Simulation summary

Crystal, Space group, System, Functional, Conduction-band effective mass [m_0]
Na₂SiMoN₄, #82, ε_biax = +3% in the (001) plane, vdW-DF-C09, 1.22
Si₂H₇NS, #9, -, r2SCAN+rVV10+SOC, 0.68
SnZnSeTe, #186, -, rev-vdW-DF2, 0.09
Br₃F, #36, at a pressure of 4 GPa, optPBE-vdW, 0.41